Calculated properties

Hf₃TaC₄ (space group Pm3̄m, cubic) | r²SCAN | atomic volume: 12.1 Å3/atom
BiThTe (space group P4/nmm, tetragonal) | optB86b-vdW | atomic volume: 31.0 Å3/atom
Y₃Ir₂Ge₃ (space group Cmcm, orthorhombic) | r²SCAN | atomic volume: 20.1 Å3/atom
KHgSnF₆ (space group P1, triclinic) | r²SCAN | atomic volume: 18.2 Å3/atom